First-principles data

Within ωB97M-V//r2SCAN+rVV10, the ligand transfer F* + AlCl(CH3)2 → Cl* + AlF(CH3)2, which hands Cl to the added Zr atom (originally bonded to 6 F; already with 1 Cl in place of as many F) on β-ZrF4(100) with one ZrF4 adunit (1.54 nm² slab cell) (remark: r2SCAN+rVV10 missed its lab check on barriers; a lower path may exist; a more strongly bound state lies off this path) is found to have an overall activation energy with desorption included, taken as the largest climb from any state to a later one of 1.88 eV. Within r2SCAN+rVV10, the ligand transfer F* + SiBr4 → Br* + SiFBr3, which hands Br to a top Zn atom (originally bonded to 5 F) on (110) ZnF2 (1.65 nm² slab cell) (remark: this method missed its lab check on barriers; a more strongly bound state lies off this path) is found to have an overall activation energy with desorption included, taken as the largest climb from any state to a later one of 0.70 eV. The ligand transfer F* + Si(CH3)4 → CH3* + SiF(CH3)3, which hands CH3 to a top Al atom (originally bonded to 5 F) on α-AlF3(11-20) surface (1.39 nm² slab cell) was studied in HSE06-D3(BJ)//r2SCAN+rVV10 (remark: r2SCAN+rVV10 missed its lab check on barriers; a more strongly bound state lies off this path), where its overall activation energy with desorption included, taken as the largest climb from any state to a later one equals 1.17 eV. The reaction O-H* + Si2Cl6 → O-Si(SiCl3)Cl2* + HCl (first ligand exchange; SiCl3 = trichlorosilyl) on hydroxylated hexagonal La2O3(0001) with a surface OH concentration of 10.0 × 10¹⁴ cm⁻² (in-plane supercell area 1.20 nm²) was studied in RPBE//r2SCAN+rVV10 (remark: r2SCAN+rVV10 missed its lab check on barriers; a higher saddle may lie on the way; a lower path may exist; the path ends above the lowest product, and the step's own rise may be far lower; the products lie above the transition state; the saddle covers only part of the step; the saddle may be that of another motion), where its overall reaction barrier, maximum energy rise from any state to a subsequent state, including product desorption equals 1.03 eV. The etch step *IrO2 + *O → IrO3(g) (the Ir is an adatom, and takes O from the terrace) on Ir(111) with 8.8 O per nm² on its terrace (1.02 nm² cell) was studied in rev-vdW-DF2//r2SCAN+rVV10 (remark: not checked against measurements; a higher saddle may lie on the way; its electronic state is in doubt; the open-shell product is less sure), where its overall activation energy with desorption included, taken as the largest climb from any state to a later one equals 2.10 eV. Within RPBE on rescaled rev-vdW-DF2 geometries, diffusion of subsurface H toward the Al-terminated NiAl(100) surface (1.5 H atoms/nm², from the most stable subsurface site within 2.15 Å of the surface to the most stable surface site) (remark: not checked against measurements) is found to have an E_a (overall, without ZPE) of 0.11 eV. The reaction O-H* + O-Al(NMe2)2* → (O)2Al(NMe2)* + HNMe2 (later ligand exchange; following O-H* + Al(NMe2)3 → O-Al(NMe2)2* + HNMe2; the grafted Al is bonded to one O and one OH of the surface) on a-SiO2 (4.1 OH/nm²) (A_cell = 1.45 nm²) was studied in HSE06-D3(BJ)//r2SCAN+rVV10 (remark: r2SCAN+rVV10 missed its lab check on barriers; may be largely strain; one patch of a glass that a learned potential made; the path ends above the lowest product, and the step's own rise may be far lower), where its effective barrier with desorption included (largest climb from any state to a later one along the reaction path) equals 1.86 eV. Within r2SCAN+rVV10, the ligand transfer F* + SiBr4 → Br* + SiFBr3, which hands Br to a top Sc atom (originally bonded to 5 F) on fivefold site on the (100) surface of ScF3 (1.62 nm² slab cell) (remark: this method missed its lab check on barriers; a more strongly bound state lies off this path) is found to have an overall activation energy with desorption included, taken as the largest climb from any state to a later one of 0.41 eV. Within rev-vdW-DF2, diffusion of subsurface Si toward the Pt(111) surface (2.1 Si atoms/nm², from the most stable subsurface site within 2.15 Å of the surface to the most stable surface site) (remark: not checked against measurements; metastable, as a structure with a displaced host atom lies lower; a lower route may have been missed; a lower minimum on the inner side makes the barrier from there higher; the saddle leads to a state with a displaced host atom) is found to have an E_a (overall, without ZPE) of 0.53 eV, a shift in activation energy due to zero-point vibrations of -0.02 eV and a pre-exp. factor (300 °C) of 7.5e+12 s⁻¹. Within BEEF-vdW on rescaled rev-vdW-DF2 geometries, outward diffusion of F at the Si-terminated tetragonal MoSi2(112) surface (the most weakly bound atom of an adsorbed layer of 9.7 F atoms/nm² (8 per cell), with the others left on the surface, from its most stable site up to 2.15 Å deep to that on the surface) (remark: not checked against measurements; a whole plane shifted sideways, so it may depend on the slab's size; a lower route may have been missed) is found to have an E_a (overall, without ZPE) of 0.62 eV. Within HSE06-D3(BJ)//r2SCAN+rVV10, the reaction O-H* + SiCl4 → O-SiCl3* + HCl (first ligand exchange) on hydroxylated wurtzite ZnO(0001), with 5.6 bridging OH per nm² (1.08 nm² cell) (remark: r2SCAN+rVV10 missed its lab check on barriers; other bonds change too; the polar slab has an unscreened field; the products lie above the transition state; the saddle covers only part of the step) is found to have an effective barrier with desorption included (largest climb from any state to a later one along the reaction path) of 1.42 eV. Within BEEF-vdW on rescaled rev-vdW-DF2 geometries, diffusion of subsurface O toward the Pd(111) surface (subsurface (up to 2.15 Å deep) → surface, most stable site of each, for the weakest-bound O at 5.0 atoms/nm² (3/cell), others still adsorbed) (remark: not checked against measurements) is found to have an E_a (overall, without ZPE) of 0.11 eV. outward diffusion of H at the Al-terminated θ-CuAl2(001) surface (1.4 H atoms/nm², from its most stable site 2.15 to 5 Å deep to that up to 2.15 Å deep) was studied in BEEF-vdW on rescaled rev-vdW-DF2 geometries (remark: not checked against measurements), where its E_a (overall, without ZPE) equals 0.30 eV. The etch step *RuCl + *Cl → RuCl2(g) (the Ru is an adatom, and takes Cl from the terrace) on Ru(10-10) whose terrace holds 1.1 Cl atoms per nm² (0.92 nm² slab cell) was studied in rev-vdW-DF2//r2SCAN+rVV10 (remark: not checked against measurements; its electronic state is in doubt; r2SCAN+rVV10's magnetism here may be an artefact; the open-shell product is less sure; the saddle may be that of another motion), where its overall activation energy with desorption included, taken as the largest climb from any state to a later one equals 6.36 eV. Within RPBE on rescaled rev-vdW-DF2 geometries, F diffusion from a deeper to a shallower site at Si/Ti-terminated TiSi(210) (axes b < c < a, the most weakly bound atom of an adsorbed layer of 5.1 F atoms/nm² (5 per cell), with the others left on the surface, from its most stable site up to 2.15 Å deep to that on the surface) (remark: not checked against measurements) is found to have an E_a (overall, without ZPE) of 0.34 eV. The ligand transfer F* + HBr → Br* + HF, which hands Br to a top Ca atom (originally bonded to 7 F) on CaF2(111) (1.52 nm² cell) was studied in HSE06-D3(BJ)//r2SCAN+rVV10 (remark: r2SCAN+rVV10 missed its lab check on barriers; a barrierless path may exist; a higher saddle may lie on the way; a more strongly bound state lies off this path; the saddle covers only a later part of the step), where its overall activation energy with desorption included, taken as the largest climb from any state to a later one equals 0.35 eV. boron in-diffusion at Rh(110) (1.6 × 10¹⁴ B atoms/cm², from the preferred adsorption site to the preferred site up to 2.15 Å below the surface) was studied in BEEF-vdW on rescaled rev-vdW-DF2 geometries (remark: not checked against measurements), where its E_a (overall, without ZPE) equals 0.57 eV. Within HSE06-D3(BJ)//r2SCAN+rVV10 with a ωB97M-V cluster correction, the etch step (*N)2(*NH)SiH + HF(g) + H2O(g) → (*N)(*NH)SiHF + *NH + H2O(g) (HF breaking the Si-N back bond (to *N), with H2O as the proton's relay) on β-Si3N4(0001) with surface Si-H and NH densities of 6.0 and 6.0 nm⁻² (A_cell = 1.50 nm²) (remark: r2SCAN+rVV10 missed its lab check on barriers; a better way to the gas may need less) is found to have an effective barrier (largest energy rise from an earlier to a later state along the pathway, including desorption) of 0.93 eV. Within HSE06-D3(BJ)//r2SCAN+rVV10, the ligand transfer F* + TiCl4 → Cl* + TiFCl3, which hands Cl to a top Mg atom (originally bonded to 5 F) on (110) MgF2 (1.58 nm² slab cell) (remark: r2SCAN+rVV10 missed its lab check on barriers; a higher saddle may lie on the way; no saddle was found; the ligand ends on another atom) is found to have an overall activation energy with desorption included, taken as the largest climb from any state to a later one of 1.57 eV. The ligand transfer F* + CCl4 → Cl* + CFCl3, which hands Cl to a top Zr atom (originally bonded to 5 F and 3 O) on fluorinated monoclinic ZrO2(-111), with 18.0 F per nm² (1.33 nm² cell) was studied in HSE06-D3(BJ)//r2SCAN+rVV10 (remark: r2SCAN+rVV10 missed its lab check on barriers; other bonds change too; the product has a lower form; the saddle may be that of another motion; the starting site has a lower form; the surface is metastable, as it has a lower form), where its overall activation energy with desorption included, taken as the largest climb from any state to a later one equals 1.38 eV. out-diffusion of H toward the ferromagnetic Ni(100) surface (1.8 H atoms/nm², from the most stable subsurface site within 2.15 Å of the surface to the most stable surface site) was studied in BEEF-vdW on rescaled rev-vdW-DF2 geometries (remark: the same calculation in rev-vdW-DF2 missed its lab check), where its E_a (overall, without ZPE) equals 0.31 eV. inward diffusion of H at the Cu(100) surface (the most weakly bound atom of an adsorbed layer of 15.4 H atoms/nm² (9 per cell), with the others left on the surface, from its most stable site on the surface to that up to 2.15 Å deep) was studied in r2SCAN+rVV10 on rescaled rev-vdW-DF2 geometries (remark: not checked against measurements; a lower minimum on the outer side makes the barrier from there higher; the saddle leads to a state with another adatom moved), where its E_a (overall, without ZPE) equals 0.43 eV. Within RPBE on rescaled rev-vdW-DF2 geometries, outward diffusion of H at the Si/Ti-terminated Ti5Si3(0001) surface (the most weakly bound atom of an adsorbed layer of 10.4 H atoms/nm² (5 per cell), with the others left on the surface, from its most stable site 2.15 to 4.3 Å deep to that up to 2.15 Å deep) (remark: not checked against measurements) is found to have an E_a (overall, without ZPE) of 0.30 eV. Within rev-vdW-DF2//r2SCAN+rVV10, the etch step *Ga + *OH + HBr(g) → *Ga-Br + H2O(g) (HBr turning OH into H2O) on GaN(0001) with a mixed termination of 75% Ga–OH and 25% Ga–H2O (1.05 nm² slab cell) (remark: not checked against measurements; a better way to the gas may need less; a higher saddle may lie on the way; other bonds change too; the polar slab has an unscreened field; the saddle covers only a later part of the step; the saddle may be that of another motion; the surface is metastable, as it has a lower form) is found to have an overall activation energy with desorption included, taken as the largest climb from any state to a later one of 0.36 eV. Within RPBE on rescaled rev-vdW-DF2 geometries, diffusion of subsurface B toward the Si-terminated ZrSi2(021) surface (c shortest, b longest, 1.6 B atoms per nm², from the ground-state site at most 2.58 Å deep up to the ground-state surface site) (remark: not checked against measurements; metastable, as a structure with a displaced host atom lies lower; the saddle leads to a state with a displaced host atom) is found to have an E_a (overall, without ZPE) of 0.42 eV. Within RPBE//r2SCAN+rVV10, the reaction O-H* + MnCp2 → O-Mn(C5H5)* + CpH (first ligand exchange) on (0001)-oriented α-Al2O3 with a hydroxylated surface, 15.3 bridge-bonded OH per nm² (in-plane supercell area 1.37 nm²) (remark: r2SCAN+rVV10 missed its lab check on barriers; a higher saddle may lie on the way; a spin crossing wasn't calculated; the path ends above the lowest product, and the step's own rise may be far lower; the saddle covers only a later part of the step) is found to have an overall reaction barrier, maximum energy rise from any state to a subsequent state, including product desorption of 1.82 eV. outward diffusion of N at the Al-terminated γ-TiAl(110) surface (indices of the four-atom cell, 1.5 N atoms/nm², from its most stable site 2.15 to 5 Å deep to that up to 2.15 Å deep) was studied in rev-vdW-DF2 (remark: not checked against measurements), where its E_a (overall, without ZPE) equals 2.26 eV, its shift in activation energy due to zero-point vibrations equals -0.03 eV and its pre-exp. factor (300 °C) equals 8.5e+12 s⁻¹. Within rev-vdW-DF2//r2SCAN+rVV10, the etch step *OH + *OH → *O + H2O(g) (H2O forming from OH and a neighbouring OH; once the site has reacted with 2 HBr) on bare IrO2(110) (1.20 nm² cell) (remark: not checked against measurements; a better way to the gas may need less; a structure isn't fully relaxed; its electronic state is in doubt; the initial surface may have a lower form) is found to have an overall activation energy with desorption included, taken as the largest climb from any state to a later one of 3.24 eV. Within rev-vdW-DF2//r2SCAN+rVV10, the etch step *Hf + *OH + HCl(g) → *Hf-Cl + H2O(g) (HCl turning OH into H2O; once the site has reacted with 1 HCl) on amorphous HfO2 with an unpassivated surface (1.19 nm² slab cell) (remark: not checked against measurements; a barrierless path may exist; a higher saddle may lie on the way; one patch of a glass that a learned potential made) is found to have an overall activation energy with desorption included, taken as the largest climb from any state to a later one of 0.55 eV. Within rev-vdW-DF2, in-diffusion of F at Ni-terminated δ-Ni2Si(100) (b < a < c setting, least strongly bound atom of a 5.7 nm⁻² F adlayer (3/cell), the rest staying adsorbed, lowest-energy surface site → lowest-energy site ≤ 2.15 Å deep) (remark: not checked against measurements; the saddle leads to a state with another adatom moved) is found to have an E_a (overall, without ZPE) of 3.10 eV, a shift in activation energy due to zero-point vibrations of -0.02 eV and a pre-exp. factor (300 °C) of 1.9e+12 s⁻¹. Within rev-vdW-DF2, inward diffusion of F at the W(100) surface (1.2 F atoms/nm², from its most stable site up to 2.15 Å deep to that 2.15 to 4.3 Å deep) (remark: not checked against measurements) is found to have an E_a (overall, without ZPE) of 0.87 eV, a shift in activation energy due to zero-point vibrations of 0.03 eV and a pre-exp. factor (300 °C) of 9.7e+11 s⁻¹. Within rev-vdW-DF2//r2SCAN+rVV10, the etch step *MoI + *I → MoI2(g) (the Mo is an adatom, and takes I from the terrace) on Mo(110) with 0.9 I per nm² on its terrace (1.12 nm² cell) (remark: not checked against measurements; a higher saddle may lie on the way; the open-shell product is less sure) is found to have an overall activation energy with desorption included, taken as the largest climb from any state to a later one of 7.06 eV.